Computed values

| Compound | Symmetry | Case | Theory | Calculated VBM–CBM gap [eV] |
|---|---|---|---|---|
| V3Mo3Si2 | R32, rhombohedral | 1/1 SL | r2SCAN+SOC | 0.00 |
| TaNb2In | P2/c, monoclinic | 2/2 SL | HSE06 | 0.00 |
| PbSnSe2 | - | sheet, two layers, turned 180°, Pb over Sn | HISS | 0.00 |
| NaCuBrI | P3m1, trigonal | - | B1WC | 2.68 |